## amorphous SiO2 surface at a coverage of 4.1 OH per nm², C atom (in a molecule with no bond to the surface; bonded to 3 H and N; one of 4 alike) of intact adsorbed Zr(NEtMe)4, θ = 0.69 nm⁻²
HSE06 ΔSCF on r2SCAN+rVV10 geometries results
remark: not checked against measurements; one small patch, and a learned potential made the glass; the surface is metastable, as it has a lower form; at best metastable, as a reacted form is lower
C 1s core-level shift with respect to C bound to 3 H and N in gaseous Zr(NEtMe)4: 0.14 eV

## gaseous AuCl(CO), name: carbonylchlorogold
ωB97M-V//ωB97X-D3(BJ) results
remark: not checked against measurements
vertical ionization potential: 10.39 eV
AIE: 10.32 eV
vertical electron affinity EA_v: 0.48 eV
adiabatic electron affinity (AEA): 0.80 eV
negative-ion vertical detachment energy: 1.77 eV

## O-site F dopant in amorphous InGaZnO (In/Ga/Zn = 4/1/1), charge +1, as a fluoride ion, with F bonded to In at 2.26 Å, In at 2.26 Å, Zn at 2.32 Å
DFT (r2SCAN) results
remark: a learned potential made the glass
highest defect-mode frequency in the harmonic, fixed-host approximation: 281 cm⁻¹
net charge on that F (Bader partitioning): -0.80 e

## S substituting for Si at the tetragonal WSi2(110)/Ti-terminated TiN(111) coincidence interface, 0.71 nm² of interface per solute atom, surface cell ratio 4:9, relative rotation 0.2°, residual TiN strain 1.2% / 0.4%
DFT-PBEsol results
remark: not checked against measurements; an idealized interface, with no sites tried inside the TiN
impurity segregation energy at the most favourable site with respect to a substitutional lattice site in bulk WSi2 (negative = exothermic): -1.53 eV

## NdAlO3 crystallized in a perovskite lattice, T = 0 K, single domain, constant-strain conditions, stress-free R-3c geometry, pseudo-cubic c ≥ b ≥ a
DFT (LDA) results
remark: functionals give different space groups
smallest eigenvalue of the static dielectric tensor: 19.2
second-largest principal static dielectric constant: 19.2
maximum static dielectric eigenvalue ε_max: 29.6

## amorphous In-Ga-Zn oxide (In:Ga:Zn = 5:1:3), O atom (bonded to 3 In and 1 Ga; to 2 In and 1 Ga without the defect; 2.68 Å from the defect) at an O vacancy (charge 0; the missing O was bonded to 2 In and 1 Zn; nearest metals In at 1.4 Å, In at 2.1 Å, Zn at 2.2 Å, In at 3.2 Å and Zn at 3.3 Å)
LAK on r2SCAN geometries results
remark: such values missed their lab check; a learned potential made the glass
¹⁷O quadrupole coupling constant (C_Q): -3.13 MHz

## gaseous RuH2Cl⁻, triplet, anion of: chlorodihydridoruthenium
ωB97M-V//ωB97X-D3(BJ) results
remark: the singlet is spin-contaminated, so the true gap is probably about twice this
singlet–triplet splitting ΔEST (singlet minus triplet, no ZPE): 0.40 eV

## amorphous InGaZnO4 of low density (4.75 g/cm³), In atom (bonded to 5 O; 2.95 Å from the defect) at interstitial H (charge +1; as a hydroxyl; nearest metals Ga at 2.4 Å, In at 2.7 Å, Zn at 2.9 Å, In at 2.9 Å and Zn at 3.2 Å)
DFT (r2SCAN) results
remark: not checked against measurements; a learned potential made the glass; without the cell's charged background, about 0.2 eV higher per unit of positive charge; with the core hole its sign may differ
ΔEB(In 1s, initial state) with respect to the pristine-film In average: -0.60 eV
change in the atom's initial-state In 1s binding energy on introducing the defect: 0.23 eV

## Ca-substituted Ruddlesden-Popper Sr3Ti2O7 (2 Ca on Sr sites per 2 f.u.), lowest arrangement found, stress-free, space group Cc, the ideal Ruddlesden-Popper cell's axes a ≤ b, single domain at 0 K and fixed strain
DFT (LDA) results
remark: the same calculation in r2SCAN+rVV10 missed its lab check; the cell is polar, so this may be a frozen ferroelectric's response
smallest eigenvalue of the static dielectric tensor: 26.5
second-largest principal static dielectric constant: 68.3
maximum static dielectric eigenvalue ε_max: 74.3

## D022 Pd3Ta (I4/mmm, no. 139), single-crystalline, (111) top surface, in-plane current with I ⟂ [1-10], specularity parameter p = 0 at all surfaces
r2SCAN + a Boltzmann size-effect model results
remark: not checked against measurements; its bulk resistivity comes from a calculation that missed its lab check
ρ_film (5 nm, 295 K): 29.4 μΩ-cm
ρ_film (10 nm, 295 K): 21.0 μΩ-cm
ρ_film (20 nm, 295 K): 16.3 μΩ-cm

## SiH2 on the Si/Ti-terminated C54 TiSi2(131) surface (a < b < c setting)
rev-vdW-DF2 results
sum of net atomic Bader charges over the adsorbate: -0.36 e
work function shift on adsorption at 1 adsorbate per 1.11 nm²: 0.10 eV
ω_max of the adsorbate (harmonic): 2080 cm⁻¹

## gas-phase reaction Sn(NMe2)3(OiPr) → Sn(NMe2)3 + OiPr
a collision-limit estimate on ωB97M-V//PBE0-D3(BJ) results
remark: not checked against measurements
log10 of an upper bound on the high-pressure rate constant in s⁻¹ at 200 °C: -15.3
log10 of an upper bound on the high-pressure rate constant in s⁻¹ at 300 °C: -9.1
log10 of an upper bound on the high-pressure rate constant in s⁻¹ at 400 °C: -4.7

## F on S's site in free-standing monolayer 2H-MoS2
r2SCAN+rVV10 results
remark: not checked against measurements
neutral formation energy with elemental references F2 gas and α-sulfur: -0.65 eV

## CHCC/Ru(10-11)
optB88-vdW//rev-vdW-DF2 results
remark: the same calculation in rev-vdW-DF2 missed its lab check
formation energy w.r.t. CH4(g) + H2(g): 3.02 eV

## monoclinic HfO2 (P21/c), Sn on Hf's site, charge +1, spin 1/2, about C1 symmetry, nucleus: O with 1 Sn at 2.03 Å and 2 Hf at 2.05 to 2.15 Å, 2.73 Å from the atom with the most spin
r2SCAN on HSE06 geometries results
nuclear quadrupole coupling constant of ¹⁷O: -2.70 MHz
∫(ρ↑ − ρ↓) dV over the atom's Voronoi cell: 0.041 electrons

## B2 AlPd, r2SCAN-relaxed structure
LAK + Boltzmann transport with a constant mean free path results
remark: the same calculation in r2SCAN missed its lab check
ordinary RH (295 K, B → 0): 0.672 ×10⁻¹⁰ m³/C